Simulation summary

- amorphous InGaZnO4 with 6.9 OH per nm², reaction O-H* + SnCl4 → O-SnCl3* + HCl (first ligand exchange), 1.16 nm² cell: rev-vdW-DF2//r2SCAN+rVV10 (remark: not checked against measurements; one patch of a glass that a learned potential made; other bonds change too) reaction energy (from the separated reactants to the separated products) -0.50 eV
- otherwise H-covered Si(001)-2×1, with its top layer of Ge, reaction Ga(C2H5)2* → GaH(C2H5)* + C2H4(g) (β-hydride elimination; the group's β H atom goes to the Ga atom that bore the alkyl) at the two atoms of one dimer (Ge-Ga(C2H5)2 and Ge-H), 2.36 nm² cell: rev-vdW-DF2//r2SCAN+rVV10 (remark: not checked against measurements) reaction energy (to the separated products) 1.35 eV, reaction energy (to the adsorbed products, before desorption) 0.83 eV, desorption energy of the gaseous product 0.52 eV
- the reaction Ti(N(CH3)2)Cl* → TiCl* + N(CH3)2* on Si/Ti-terminated C54-TiSi2(131) (axes a < b < c): rev-vdW-DF2 (remark: this method puts whole depositions too far uphill) reaction energy (each species adsorbed separately) 1.06 eV
- the reaction PtF3* → PtF2* + F* on Pt(111): RPBE//rev-vdW-DF2 (remark: this method puts whole depositions too far uphill) reaction energy (each species adsorbed separately) 0.42 eV
- As2Se3 glass, reaction As-As + H2 → As-H + H-As of one molecule with one As-As bond, at one 2.54 Å bond picked for a low transition state, with the attacked As bonded to 2 Se and 1 As, and the leaving As to 2 Se and 1 As at angles of 84° and 99° to the bond: r2SCAN on r2SCAN+rVV10 geometries (remark: the same calculation in r2SCAN+rVV10 missed its lab check on reaction energies; a learned potential made the glass) reaction energy (from the free gas and the empty glass, negative if favourable) 0.83 eV
- otherwise clean GaN(10-10), with one In atom in the nearest like top site that isn't bonded to the site, reaction CH3* + H* → CH4(g) (recombinative desorption) at two bonded surface atoms (Ga-CH3 and N-H), 1.32 nm² cell: r2SCAN+rVV10 (remark: not checked against measurements) reaction energy (to the separated products) 1.65 eV, reaction energy (to the adsorbed products, before desorption) 1.38 eV, desorption energy of the gaseous product 0.26 eV
- SiOₓ (amorphous, x = 1.75, cell formula Si40O70), reaction Si-O + HBr → Si-Br + H-O of one molecule with one Si-O bond, mean over 3 typical bonds: r2SCAN on r2SCAN+rVV10 geometries (remark: the same calculation in r2SCAN+rVV10 missed its lab check on reaction energies; the glass is a bond-switching model; at some sites the attacked bond doesn't fully break) reaction energy (from the free gas and the empty glass, negative if favourable) 1.66 eV
- surface reaction cyclo[C(CH2CH3)(SiCl)CHCHCHCH](ads) → cyclo[C(CH2CH3)(Si)CHCHCHCH](ads) + Cl(ads) on CoSi2(110) with mixed Co/Si termination: optB88-vdW//rev-vdW-DF2 (remark: not checked against measurements) reaction energy (each species adsorbed separately) 0.26 eV
- LaAlO3 glass, reaction La-O + H2 → La-H + H-O of one molecule with one La-O bond, at one 2.68 Å bond picked as typical, with the attacked La bonded to 6 O, and the leaving O to 1 Al and 3 La at angles of 92°, 100° and 141° to the bond: r2SCAN on r2SCAN+rVV10 geometries (remark: the same calculation in r2SCAN+rVV10 missed its lab check on reaction energies; a learned potential made the glass; other bonds change too; the search is unsure in glasses with a metal; the attacked bond doesn't fully break) reaction energy (from the free gas and the empty glass, negative if favourable) 1.52 eV
- the reaction HCOOH* → HCO* + OH* on Mo(321) precovered with 3.6 N(CH3)2 per nm², 1.11 nm² cell: RPBE//rev-vdW-DF2 (remark: not checked against measurements) reaction energy (each species adsorbed separately) -1.61 eV
- surface reaction MoO2Br2* + Si* ⟶ MoO2Br* + SiBr* over Si-terminated Mo3Si(110) with 17.7 nm⁻² of preadsorbed Si, 1.35 nm² cell: RPBE//rev-vdW-DF2 (remark: this method puts whole depositions too far uphill; the surface itself rearranges; an adsorbed state may be short-lived; the search may have missed a lower arrangement of the layer) reaction energy (each species adsorbed separately) -0.55 eV
- Ta(CH3O)4(NH2)(ads) → Ta(CH3O)3(NH2)(ads) + CH3O(ads) on ε-TaN(10-11) (N termination): rev-vdW-DF2 (remark: this method puts whole depositions too far uphill; a bond is so stretched that an adsorbate may be little more than its pieces) reaction energy (each species adsorbed separately) -1.29 eV
- the reaction CH3CH2CH2CH3* → CH3CH2CH2CH2* + H* on Rh(100): r2SCAN+rVV10//rev-vdW-DF2 (remark: not checked against measurements) reaction energy (each species adsorbed separately) -0.15 eV
- SiH4* dissociation into SiH3* and H* on the Si-terminated (112) surface of tetragonal WSi2 with 16.9 preadsorbed F atoms per nm², 1.24 nm² cell: rev-vdW-DF2 (remark: not checked against measurements; the surface itself rearranges; the layer rearranges into a lower form than its reference; the layer rearranges into a higher form than its reference, and a lower one may exist; the layer has a lower arrangement that the search missed; may include a further rebuilding of the surface) reaction energy (each species adsorbed separately) 0.28 eV
- H2* → 2 H* over MeCp-covered Ir(211) at a MeCp density of 2.2 nm⁻², 1.82 nm² cell: RPBE//rev-vdW-DF2 (remark: not checked against measurements; it may split as it lands) reaction energy (each species adsorbed separately) -0.55 eV
- fivefold site on the (100) surface of ScF3, ligand transfer F* + AlCl(CH3)2 → CH3* + AlFCl(CH3), which hands CH3 to a top Sc atom (originally bonded to 5 F; already with 1 CH3 in place of as many F), 1.62 nm² cell: HSE06-D3(BJ)//r2SCAN+rVV10 (remark: not checked against measurements; other bonds change too) reaction energy (from the separated reactants to the adsorbed products, before desorption) -0.47 eV
- surface reaction SiH2OCH3* → CH3O* + SiH2* on the Si termination of HfSi(210) indexed with b < c < a: optB88-vdW//rev-vdW-DF2 (remark: not checked against measurements) reaction energy (each species adsorbed separately) -0.11 eV
- reaction Al(N(CH3)2)(hfac)* → Al(hfac)* + N(CH3)2* on Al/Cu-terminated η2-CuAl(001) (axes b < c < a), hfac: hexafluoroacetylacetonate: rev-vdW-DF2 (remark: this method puts whole depositions too far uphill) reaction energy (each species adsorbed separately) 0.66 eV
- clean amorphous Al2O3 surface, etch step (*Cl)(*O)(*OH)2AlCl2 → the surface without it + AlCl3(g) (AlCl3 leaving; once the site has reacted with 3 HCl), at the Al that starts bonded to O at 1.87, O at 1.94, O at 1.99, Cl at 2.25, Cl at 2.35 and Cl at 2.43 Å, whose 1.94 Å bond breaks, whose 1.87 Å bond breaks, whose 1.99 Å bond breaks, 1.11 nm² cell: HSE06-D3(BJ)//r2SCAN+rVV10 (remark: not checked against measurements; it's only for a move to another site; one patch of a glass that a learned potential made) reaction energy (to the adsorbed products, before desorption) 0.16 eV
- bare CoO(100), ligand transfer O* + SF4 → O-SF3* + F*, which hands F to a top Co atom (originally bonded to 5 O), 1.42 nm² cell: HSE06-D3(BJ)//r2SCAN+rVV10 (remark: not checked against measurements; includes a rearrangement of the surface; other bonds change too) reaction energy (from the separated reactants to the product, at the best site found) -1.18 eV
- reaction Hf(cyclo[CCHCHCHCH])(Cp)* → Hf(cyclo[CCHCHCHCH])* + (Cp)* on Hf/N-terminated HfN(100): optB88-vdW//rev-vdW-DF2 (remark: this method puts whole depositions too far uphill) reaction energy (each species adsorbed separately) 0.74 eV
- (0001)-oriented 4H-SiC in which every outermost silicon atom carries one hydrogen atom, etch step (*C)3Si• + Br2(g) → (*C)3SiBr + Br(g) (the dangling bond taking Br from Br2), 0.98 nm² cell: HSE06-D3(BJ)//r2SCAN+rVV10 with a ωB97M-V cluster correction (remark: not checked against measurements; on the hexagonally stacked one of this polytype's two terraces; without the halogen atom's spin-orbit coupling) reaction energy (from the separated reactants to the separated products) -2.40 eV, reaction energy (from the separated reactants to the adsorbed products, before desorption) -2.62 eV
- formation of Co(acac)2* + acac* from Co(acac)3* on Co(0001), acac: acetylacetonate: optB88-vdW//rev-vdW-DF2 (remark: this method puts whole depositions too far uphill) reaction energy (each species adsorbed separately) -0.40 eV
- the reaction AlH2(dmap)* → AlH(dmap)* + H* on Al-terminated NiAl(100), dmap: 1-dimethylamino-2-propoxide: r2SCAN+rVV10//rev-vdW-DF2 (remark: this method puts whole depositions too far uphill) reaction energy (each species adsorbed separately) 0.24 eV
- amorphous SiO2 with 4.1 OH per nm², reaction (O)2AlCl* + H2O → (O)2Al(OH)* + HCl (co-reactant's ligand exchange; following O-H* + AlCl3 → O-AlCl2* + HCl and then O-H* + O-AlCl2* → (O)2AlCl* + HCl; the grafted Al is bonded to two O and one OH of the surface), 1.45 nm² cell: HSE06-D3(BJ)//r2SCAN+rVV10 with a ωB97M-V cluster correction (remark: not checked against measurements; one patch of a glass that a learned potential made) reaction energy (from the separated reactants to the separated products) 0.51 eV, reaction energy (from the separated reactants to the adsorbed products, before desorption) 0.25 eV, desorption energy of the gaseous product 0.26 eV
- Si2N2O (amorphous, surface groups per nm²: 1.7 NH2, 3.4 OH, 3.4 NH), etch step (*NH)2(*O)Si(OH) + H2O(g) + H2O(g) → (*NH)2Si(OH)2 + *OH + H2O(g) (H2O breaking the Si-O back bond, with a second H2O as the proton's relay), at the Si that starts bonded to O at 1.62, O at 1.66, N at 1.70 and N at 1.73 Å, whose 1.66 Å bond breaks, 1.18 nm² cell: rev-vdW-DF2//r2SCAN+rVV10 (remark: not checked against measurements; its edge-sharing tetrahedra may be unusually reactive; one patch of a glass that a learned potential made; one site of one small amorphous model; the surface is metastable, as it has a lower form) reaction energy (from the separated reactants to the separated products) -0.39 eV, reaction energy (from the separated reactants to the adsorbed products, before desorption) -0.94 eV, desorption energy of the gaseous product 0.55 eV
- loss of one F atom from adsorbed Zn(C2H5)2F to the W(110) surface, leaving Zn(C2H5)2* and F*: r2SCAN+rVV10//rev-vdW-DF2 (remark: this method puts whole depositions too far uphill; an adsorbate has partly split) reaction energy (each species adsorbed separately) -0.22 eV
- (110) surface of MgF2, ligand transfer F* + SiCl(CH3)3 → Cl* + SiF(CH3)3, which hands Cl to a top Mg atom (originally bonded to 5 F), 1.58 nm² cell: ωB97M-V//r2SCAN+rVV10 (remark: not checked against measurements; the ligand ends on another atom) reaction energy (from the most strongly bound state found to the separated products) 1.38 eV
- the reaction MoH2Cp2* → MoH2(cyclo[CCHCHCHCH])(Cp)* + H* on Mo/Si-terminated tetragonal MoSi2(110): RPBE//rev-vdW-DF2 (remark: this method puts whole depositions too far uphill; an adsorbate's ring lies on the surface, and has nearly left its metal) reaction energy (each species adsorbed separately) -0.66 eV
- hydroxylated monoclinic HfO2(-111), with 2.3 terminal OH and 2.3 bridging OH per nm², reaction Co(CO)3(NO) → Co(CO)2(NO)* + CO (neutral ligand's displacement), 1.31 nm² cell: HSE06-D3(BJ)//r2SCAN+rVV10 (remark: not checked against measurements; its electronic state is in doubt) reaction energy (from the separated reactants to the separated products) 0.06 eV, reaction energy (from the separated reactants to the adsorbed products, before desorption) -0.19 eV, desorption energy of the gaseous product 0.26 eV
- the reaction HI* → H* + I* on Ru(0001) precovered with 1.3 PhEt per nm², 1.59 nm² cell, PhEt: ethylbenzene: r2SCAN+rVV10//rev-vdW-DF2 (remark: not checked against measurements) reaction energy (each species adsorbed separately) -2.45 eV
- Ge(111), with one H on each top Ge atom, etch step (*Ge)GeF3 + HF(g) + H2O(g) → *GeH + GeF4(g) + H2O(g) (HF breaking the last Ge-Ge back bond, with H2O as the proton's relay; once the site has reacted with 2 HF), 1.25 nm² cell: rev-vdW-DF2//r2SCAN+rVV10 (remark: not checked against measurements; may include the relief of strain in an etched pit; other bonds change too; the product probably lies well above its usual form) reaction energy (from the separated reactants to the separated products) 1.23 eV